DFT results

Calculations on cubic In₂Ti₂O₇ (Fd3̄m, cubic) with r2SCAN+U yield a bulk modulus B of 205 GPa.

Calculations on orthorhombic Sb₄S₃ (Pnma, orthorhombic) with r2SCAN+D4 yield a bulk modulus B of 10 GPa.